Computed values

DFT (PBEsol) predicts that a LaRuSn(001) slab (space group C2/m) (14.9 Å film) has a calculated bandgap of 0.00 eV.
HSEsol gives LiAlP₂S₆ (space group C2/c) a calculated bandgap of 3.69 eV.
MS1 predicts that a GaAlNSb(010) slab (space group Cc) (11.2 Å film) has a calculated bandgap of 0.77 eV.
DFT (PBEsol) predicts that TiFeCoGa (space group F-43m) has a calculated bandgap of 0.00 eV.
hybrid DFT (HSE06) predicts that a Li₃NbO₄(100) slab (space group I4/mmm) (4.1 Å film) has a calculated bandgap of 5.17 eV.
DFT (r2SCAN) gives a 2D slab of NbMoS₂Se₂ (space group C2/m) (2 layers) a calculated bandgap of 0.00 eV.
hybrid DFT (HSE06) gives cubic CaZrF6 (space group Fm-3m) a calculated bandgap of 9.32 eV.
hybrid DFT (HSE06) gives an Y₂Sc₃GaN₆(100) slab (space group C2/m) (13.7 Å film) a calculated bandgap of 1.41 eV.
DFT (r2SCAN) predicts that a (110) surface slab of Ta₃NbMn₂ (about 9 Å thick ({110} on the underlying cubic axes)) has a calculated bandgap of 0.00 eV.
N12-SX gives the (010) surface of Bi2S2Se (space group Immm) (11.1 Å film) a calculated bandgap of 1.66 eV.
hybrid DFT (HSE06) predicts that a Ta₂IrAl₃(10-10) slab (space group P6₃/mmc) (13.3 Å film) has a calculated bandgap of 0.00 eV.
evGW0@r²SCAN predicts that CsNaCuP (space group P2₁/m) has a calculated bandgap of 1.15 eV.
DFT (r2SCAN) predicts that a Pt₄CuAl₃(100) slab (space group Fmmm) (9.9 Å film) has a calculated bandgap of 0.00 eV.
hybrid DFT (HSE06) gives a cubic K₂GeF₆(110) slab (11.6 Å film) a calculated bandgap of 8.52 eV.
WC predicts that an Y₂PtAg(110) slab (space group P4/mmm) (5.0 Å film) has a calculated bandgap of 0.00 eV.
DFT (r2SCAN) gives Cd6S5Te (space group C2) a calculated bandgap of 1.29 eV.
hybrid DFT (HSE06) gives a rock-salt InAs(110) slab (space group Fm-3m) (4.0 Å film) a calculated bandgap of 0.00 eV. When bulk InAs (phase not stated) is measured, the band gap is 0.36 eV (direct, approximate value).
hybrid DFT (HSE06) predicts that BeZnSi₂P₄ (space group Ama2) has a calculated bandgap of 0.51 eV.
hybrid DFT (HSE06) gives a MgSnBi₂(110) slab (space group I-42d) (14.2 Å film) a calculated bandgap of 0.60 eV.
r²SCAN+SOC predicts that the (11-20) surface of ZrPtGe (space group P63mc) (6.4 Å film) has a calculated bandgap of 0.00 eV.
hybrid DFT (HSE06) gives a BaWN₃(010) slab (space group C2/m) (3.9 Å film) a calculated bandgap of 1.60 eV.
HISS predicts that K2OsO2Cl4 (space group I4/mmm) (remark: doubtful: the cells may differ in a second way, such as a distortion that only some of them made, so their differences needn't come from the stated change) has a calculated bandgap of 4.28 eV.
AM05 predicts that PdPtNiTe₆ (space group P312) has a calculated bandgap of 0.00 eV.
GW (G0W0 from r²SCAN) gives a sheet of WSTe (space group Imm2) (2 layers) a calculated bandgap of 1.62 eV.